Computed values

a-InGaZnO<sub>4</sub> cooled at a rate of 3 × 10¹² K/s, O atom (neighbours Zn at 2.03 Å (which has 4 O), In at 2.12 Å (6 O), In at 2.26 Å (6 O), In at 2.42 Å (5 O); 3.22 Å from the defect) at interstitial H (charge -1; as H on metal; nearest metals In at 1.8 Å, Zn at 1.9 Å, Zn at 2.1 Å, Zn at 2.3 Å and In at 3.2 Å) / r2SCAN ΔSCF (remark: not checked against measurements; a learned potential made the glass; usually not the lowest form at this charge; includes a lasting rearrangement of the glass; without the cell's charged background, about 0.2 eV higher per unit of positive charge) / XPS chemical shift ΔE<sub>b</sub> of the O 1s level relative to its mean in the defect-free film: -0.22 eV
the reaction Mo(CO)6* + O* → Mo(CO)5* + CO2* on Mo(110) / RPBE//rev-vdW-DF2 (remark: a lower path, on which other bonds change too, may exist) / activation energy relative to the separately adsorbed reactants: 1.51 eV
amorphous SiO<sub>2</sub> surface with 4.1 OH groups per nm² after Ru(tmm)(CO)<sub>3</sub> reacts with O-H* to form O-Ru(CO)<sub>3</sub>(tmm·H)*, reaction Ru(CO)3(tmm·H)* + H2 → RuH(CO)3(tmm·H)* + H* (with that H on an atom that held the fragment), 1.45 nm² cell, gas at 10 Pa / transition-state theory on rev-vdW-DF2//r2SCAN+rVV10 (remark: not checked against measurements; one patch of a glass that a learned potential made; the slab has a lower form; with estimated vibrations) / log10 of the first-order rate constant for reaction of the adsorbed species, in s⁻¹, at 250 °C: -1.1
gas-phase dissociative electron attachment e⁻ + AlMe3(PH3) → AlMe2(PH3)⁻ + CH3 / PBE0-D3(BJ)//ωB97X-D3(BJ) (remark: not checked against measurements) / thermodynamic threshold energy at 0 K: 2.82 eV
polar orthorhombic (Pca21) HfO2 with Ca on 3.12% of the cation sites and compensating vacancies on 1.56% of the O sites, (111) film at +3% biaxial strain, one quasi-random Hf31CaO63 cell, uniform polarization reversal with the polar and spacer layers swapping roles / DFT-PBEsol (remark: not checked against measurements) / relative energy of the reversed state (initial state = 0, dopants not redistributed): 7.9 meV per formula unit / half of the polarisation reversal 2P_s along the c-axis: 42.0 μC cm⁻²
polar orthorhombic ZrO<sub>2</sub> (space group Pca2₁), (111) film at 0% biaxial strain, uniform polarization reversal with the polar and spacer layers swapping roles / HSE06 on r2SCAN+rVV10 geometries (remark: not checked against measurements) / polarisation switching barrier: 41.2 meV per formula unit
tetragonal (P42/nmc) Hf0.5Zr0.5O2 with Ce on 12.5% of the cation sites, clamped to the polar phase's (001) plane at 0% biaxial strain, in its own lowest orientation, one quasi-random Hf14Zr14Ce4O64 cell / r2SCAN+rVV10 / average Bader charge of Ce: 2.42 e / average Bader charge of Hf: 2.73 e / average Bader charge of Zr: 2.70 e / average Bader charge of O: -1.34 e
amorphous Al<sub>2</sub>O<sub>3</sub> bearing 7.2 OH groups per square nanometer, O atom (bonded to C, and to Al of the surface) of intact adsorbed CoCp(CO)2, coverage 0.90 per nm² / r2SCAN on r2SCAN+rVV10 geometries (remark: one small patch, and a learned potential made the glass; the surface is metastable, as it has a lower form) / net Bader charge of the oxygen atom in the ground state: -1.24 e / atoms-in-molecules (AIM) charge on O with the core vacancy present and its charge counted: -0.75 e / adsorbate's uptake of Bader electrons in response to core ionisation (overstates the charge transfer): 0.08